## gas-phase ion-pair formation e⁻ + PMe2(OSiMe3) → PMe(OSiMe3)⁺ + CH3⁻ + e⁻
PBE0-D3(BJ)//ωB97X-D3(BJ) results
remark: not checked against measurements
thermodynamic threshold (T = 0 K): 9.93 eV